1. Rb2ZnCl4 [I4/mmm]: DFT-LDA orientationally averaged effective hole mass (harmonic average) 0.731 m₀, shear modulus (VRH average) 11.03 GPa, Young's modulus E in the Hill approximation 29.44 GPa, c11 51.05 GPa, c12 14.01 GPa